First-principles data

r2SCAN+D3(BJ)-ATM run on MoMgF6 [C2/m, #12], sheet, 1L nanosheet finished: electron affinity = 6.03 eV
HSE06 run on Cd3S2Se (10-10) surface [P63mc, #186], 3.6 Å thick layer finished: electron affinity = 3.39 eV
HSE06 run on PtS2 [Pbca], sheet, 1 layer finished: electron affinity = 3.29 eV
HISS+SOC run on Bi2CuCs5 (11-20) surface [R-3m, #166], 12.9 Å thick layer finished: electron affinity = 1.65 eV
r2SCAN+SOC run on YLaP2 (10-10) surface [R-3m, #166], 10.6 Å thick layer finished: electron affinity = 3.23 eV
EV93 run on Sr2ZnO2I2 [I4/mmm], sheet, 3 layers finished: electron affinity = 2.93 eV
HISS run on Ga3In3SSe5 [Cm, #8], sheet, layer count 2 (remark: doubtful) finished: electron affinity = 3.93 eV
LDA run on KICl2 (11-20) surface [P63/mmc, #194], 7.5 Å thick layer finished: electron affinity = 3.76 eV
HSE06 run on ScY2N3 (0 1 0) surface [Immm, #71], 4.8 Å thick layer finished: electron affinity = 1.88 eV
r2SCAN run on CaB2C2 [I4/mcm], (100) surface, 5.3 Å film finished: electron affinity = 2.83 eV
GAM run on Sr3CoC3N3 [P63/m], (0001) surface, 10.7 Å film finished: electron affinity = 2.16 eV
HSE06 run on Tl3Cd2I7 [Pbam], (010) surface, 22.1 Å film finished: electron affinity = 3.50 eV